{"formula": "lecontite (NH4NaSO4·2H2O)", "xc": "r2SCAN+rVV10 and r2SCAN", "highest piezoelectric harvester figure of merit [GPa]": 0.02}
{"formula": "ordered In0.5Al0.5Se", "sg": "I4/mcm, No. 140", "xc": "HSE06+SOC", "300 K intrinsic carrier concentration [cm^-3]": 1.1e+20, "600 K intrinsic carrier concentration [cm^-3]": 1.2e+20, "900 K intrinsic carrier concentration [cm^-3]": 1.4e+20}
{"formula": "AgMgF3", "sg": "Pnma, No. 62", "xc": "r2SCAN", "average phonon frequency of the Ag atoms [cm⁻¹]": 82, "average phonon frequency of the Mg atoms [cm⁻¹]": 349, "average phonon frequency of the F atoms [cm⁻¹]": 269}
{"formula": "samarium(III) bromide", "sg": "Cmcm, No. 63", "case": "calculated at 600 K", "xc": "r2SCAN+rVV10", "100 × F_cubic/F_harmonic at classical thermal displacements": 25, "percentage contribution of four-phonon processes to the scattering of heat-carrying phonons": 13, "coherences' conductivity κ_C as a percentage of total lattice thermal conductivity": 13}
{"formula": "27H-SiC", "sg": "P3m1", "xc": "r2SCAN", "remark": "signs depend on the cell's orientation", "piezoelectric stress coefficient e15 [C/m²]": 0.02, "piezoelectric stress coefficient e22 [C/m²]": 0.01, "piezoelectric stress coefficient e31 [C/m²]": -0.01, "piezoelectric stress coefficient e33 [C/m²]": 0.06}
{"formula": "Ti3GeO8", "sg": "C222", "xc": "r2SCAN", "thermal pressure coefficient along the a axis at room temperature [MPa/K]": 2.8, "thermal pressure coefficient along the b axis at room temperature [MPa/K]": 2.7, "thermal pressure coefficient along the c axis at room temperature [MPa/K]": 2.9}
{"formula": "lithium chlorosulfonate", "sg": "C2/m, No. 12", "xc": "r2SCAN+rVV10", "remark": "without LO-TO splitting", "highest optical phonon frequency at Γ [cm⁻¹]": 1319}
{"formula": "SrCuScS3", "sg": "Cmcm, No. 63", "xc": "r2SCAN", "conduction-band Fröhlich electron–phonon coupling constant": 1.60, "electron polaron binding energy [meV]": 58, "electron polaron effective mass [m0]": 1.1, "Fröhlich polaron coupling constant for holes": 1.61, "hole polaron binding energy [meV]": 58, "h⁺ polaron eff. mass [m0]": 0.99}
{"formula": "UO2(OH)2", "sg": "Cmce", "xc": "r2SCAN and r2SCAN+rVV10", "static dielectric constant ε_0": 9.4}
{"formula": "Ba2BiAlO6", "sg": "Fm-3m, No. 225", "case": "electron carriers", "xc": "HSE06+SOC", "thermoelectric power (TEP) at room temperature with doping of 1e+18 per cubic centimetre [μV K⁻¹]": -279, "thermoelectric power (TEP) at room temperature with doping of 1e+19 per cubic centimetre [μV K⁻¹]": -111, "thermoelectric power (TEP) at room temperature with doping of 1e+20 per cubic centimetre [μV K⁻¹]": -30}
{"formula": "Li3AlSiO5", "sg": "Pna21", "case": "at 600 K", "xc": "r2SCAN", "lattice thermal conductivity κ_L [W m⁻¹ K⁻¹]": 6.7, "lattice thermal conductivity without isotope scattering [W m⁻¹ K⁻¹]": 6.7, "polycrystalline lattice thermal conductivity (100 nm grain size) [W m⁻¹ K⁻¹]": 5.1, "phonon thermal diffusivity [mm²/s]": 1.8, "isochoric volumetric heat capacity [MJ/(m³ K)]": 3.69, "heat-capacity-weighted anharmonic phonon linewidth as a percentage of frequency": 2.7}
{"formula": "InGeTe3", "sg": "R-3, No. 148", "xc": "HSE06+SOC", "600 K intrinsic carrier concentration [cm^-3]": 3.8e+15, "900 K intrinsic carrier concentration [cm^-3]": 2.6e+17}